First-principles data

Calculations on an In atom (neighbours O at 2.09, 2.10, 2.12 and 2.40 Å; nearest metal Ga at 3.17 Å; 2.31 Å from the defect) with the most spin in its sphere at an O vacancy (charge +1; the missing O was bonded to 3 In; nearest metals In at 2.2 Å, In at 2.3 Å, In at 3.0 Å, Zn at 3.2 Å and In at 3.7 Å) in low-density amorphous InGaZnO4 (4.75 g/cm³) with LAK on r2SCAN geometries (remark: a learned potential made the glass; this form is never the stable one in HSE06) yield a net s spin on the atom (in its PAW sphere) of 0.064 electrons, a net p spin on the atom (in its PAW sphere) of 0.031 electrons and a net d spin on the atom (in its PAW sphere) of 0.006 electrons.